Calculated properties

At the optB88-vdW//rev-vdW-DF2 level, the reaction Ru(EtCp)(dmpd)* → Ru(EtCp)* + dmpd* on Ru(0001) precovered with 7.5 O per nm² (1.59 nm² cell, dmpd: 2,4-dimethylpentadienyl) (remark: the same calculation in rev-vdW-DF2 missed its lab check on clean surfaces' barriers; the path may rise further; only an estimate, as no saddle converged) shows a forward activation barrier from the adsorbed reactant of 2.26 eV and a transition-state energy relative to the gas-phase reactant of 0.56 eV.